{"formula": "cubic Rb₂AgAsF₆", "sg": "Fm3̄m, no. 225", "xc": "HSE06", "calculated band gap [eV]": 3.75}
{"formula": "monoclinic ordered Mo₁.₅W₁.₅Pt", "sg": "C2, no. 5", "xc": "BEEF-vdW", "calculated band gap [eV]": 0.00}
{"formula": "hexagonal cesium lithium sulfide CsLiS", "sg": "P6̄m2, no. 187", "case": "lattice parameters set to CsLiSe values", "xc": "HSE12", "calculated band gap [eV]": 3.52}
{"formula": "tetragonal intermetallic Ru₂IrNi₂Al₅", "sg": "P4mm, no. 99", "case": "-1.5% uniaxial strain parallel to [100]", "xc": "PBEsol", "calculated band gap [eV]": 0.00}